{"compound": "Zr2Mo4Ga3C3", "space_group": "C2/c", "method": "r²SCAN", "density of states at the Fermi energy [per eV per atom]": 0.47}
{"compound": "Sc6SnAs2Te3", "space_group": "C2/m", "method": "r²SCAN", "density of states at the Fermi energy [per eV per atom]": 0.44}
{"compound": "InSb2Te4", "space_group": "Cmcm", "method": "r2SCAN+rVV10", "density of states at the Fermi energy [per eV per atom]": 0.38}
{"compound": "CaYZnAl", "space_group": "F-43m", "method": "r²SCAN", "density of states at the Fermi energy [per eV per atom]": 0.42}
{"compound": "Mg3Pt2", "space_group": "Immm", "method": "r²SCAN", "density of states at the Fermi energy [per eV per atom]": 0.31}
{"compound": "CoRh2Pt8", "space_group": "C2/m", "method": "r²SCAN", "density of states at the Fermi energy [per eV per atom]": 1.17}
{"compound": "Mg2Au6ZnAl", "space_group": "P-1", "method": "r²SCAN", "density of states at the Fermi energy [per eV per atom]": 0.26}
{"compound": "MnZn2", "space_group": "I41/amd", "method": "r²SCAN", "density of states at the Fermi energy [per eV per atom]": 0.54}
{"compound": "Ti5As3", "space_group": "Pnma", "method": "r²SCAN", "density of states at the Fermi energy [per eV per atom]": 0.72}
{"compound": "V6BP2", "space_group": "P-62m", "method": "r²SCAN", "density of states at the Fermi energy [per eV per atom]": 0.59}
{"compound": "Zr6InAl", "space_group": "Pm-3", "method": "r²SCAN", "density of states at the Fermi energy [per eV per atom]": 1.13}
{"compound": "Ca8LaPd6", "space_group": "R-3", "method": "r²SCAN", "density of states at the Fermi energy [per eV per atom]": 0.34}